{"compound": "the gas-phase dissociative electron attachment e⁻ + RuF3(OH) → RuF3⁻ + OH", "method": "CCSD(T)//ωB97X-D3(BJ)", "remark": "not checked against measurements; a ground state's spin is unsure", "E_th (thermochemical, 0 K) [eV]": -0.32}
{"compound": "the gas-phase dissociative ionization e⁻ + RuOBr2 → RuBr2⁺ + O + 2 e⁻", "method": "PBE0-D3(BJ)//ωB97X-D3(BJ)", "remark": "not checked against measurements; a ground state's spin is unsure", "E_th (thermochemical, 0 K) [eV]": 13.36}
{"compound": "electron capture by gaseous Co(O2CH)2 with loss of O2CH and rearrangement of the resulting Co(O2CH)⁻ ion", "method": "ωB97M-V//ωB97X-D3(BJ)", "remark": "not checked against measurements", "E_th (thermochemical, 0 K) [eV]": 3.65}
{"compound": "gas-phase dissociative ionization e⁻ + BMe2(AsH3) → BMe(AsH3)⁺ + CH3 + 2 e⁻", "method": "CCSD(T)//ωB97X-D3(BJ)", "remark": "not checked against measurements; the neutral has a lower form", "E_th (thermochemical, 0 K) [eV]": 10.10}
{"compound": "dissociative attachment of a free electron to MnH(CO)4 (gas phase, products Mn(CO)4⁻ and H)", "method": "B2GP-PLYP-D3(BJ)//ωB97X-D3(BJ)", "remark": "not checked against measurements; the double hybrid and the other functionals disagree", "E_th (thermochemical, 0 K) [eV]": -0.53}
{"compound": "the gas-phase dissociative electron attachment e⁻ + iPr-amd → CH3CHNC(CH3)NCH(CH3)2 + CH3⁻", "system": "parent molecule: the neutral radical of the N,N'-diisopropylacetamidinato ligand", "method": "ωB97M-V//ωB97X-D3(BJ)", "remark": "not checked against measurements", "E_th (thermochemical, 0 K) [eV]": 1.02}
{"compound": "gas-phase dissociative electron attachment e⁻ + Ir(C5Me5)(CO)2 → Ir(CO)2 + C5Me5⁻", "method": "PBE0-D3(BJ)//ωB97X-D3(BJ)", "remark": "not checked against measurements", "E_th (thermochemical, 0 K) [eV]": 2.95}
{"compound": "the gas-phase dissociative electron attachment e⁻ + AsFBr → AsBr + F⁻", "method": "PBE0-D3(BJ)//ωB97X-D3(BJ)", "remark": "not checked against measurements", "E_th (thermochemical, 0 K) [eV]": 1.01}